Measurements on ZrB2 (P6/mmm) find a resistivity of 9.2 μΩ cm (AlB2 type, 293 K). When AlB2-type ZrB2 (P6/mmm) is calculated with DFT-r2SCAN, the resistivity ρ at 300 K is 5.2 μΩ cm.